DFT results

r2SCAN+rVV10 run on a-In–Si–O (26.4 at.% In, 11.3 at.% Si and 62.3 at.% O) (remark: a learned potential made the glass; this method failed its lab check; its conductivities tend to be low) finished: κAF(300 K) = 0.638 W m⁻¹ K⁻¹, Dth at 300 K = 0.279 mm²/s
r2SCAN+rVV10 run on a-GeSbTe (atomic ratio Ge:Sb:Te = 17:48:35) (remark: a learned potential made the glass) finished: harmonic cV at 100 K = 0.176 J g⁻¹ K⁻¹, harmonic cV at 150 K = 0.196 J g⁻¹ K⁻¹, harmonic cV at 200 K = 0.204 J g⁻¹ K⁻¹, harmonic cV at 250 K = 0.208 J g⁻¹ K⁻¹, harmonic cV at 300 K = 0.211 J g⁻¹ K⁻¹, harmonic cV at 400 K = 0.213 J g⁻¹ K⁻¹